DFT results

Crystal, Theory, Result
Zn(0001) on CaWO4(001) (scheelite structure), r2SCAN+rVV10 with HSE06 band edges, electron barrier height 1.06 eV
cubic CaF2(111)/hexagonal MoTe2(0001), r2SCAN+rVV10, interface separation energy 0.260 J m⁻²; shortest interatomic distance across the interface 3.19 Å; interface dipole potential 0.0914 eV